an isolated pair of neutral O and Ar atoms (lowest electronic state found, spin-unrestricted) was studied in scalar-relativistic MP2 (remark: unlike r2SCAN's), where its net number of unpaired spins (0.15 Å apart) equals 0.00, its net number of unpaired spins (0.2 Å apart) equals 0.00, its net number of unpaired spins (0.25 Å apart) equals 0.00, its net number of unpaired spins (0.3 Å apart) equals 0.00 and its net number of unpaired spins (0.35 Å apart) equals 0.00.